Computed values

PBE+U predicts that SrCo2Mn2O8 (R-3, No. 148) has a largest spin moment on one atom of 2.650 μB. PBEsol gives SrRuTeO6 (P312, No. 149) (biaxially strained by -2.25% in the (0001) plane) a largest spin moment on one atom of 1.218 μB, an energy relative to the unstrained cell of 12.32 meV/atom and a mean in-plane stress, positive in tension of -6.282 GPa.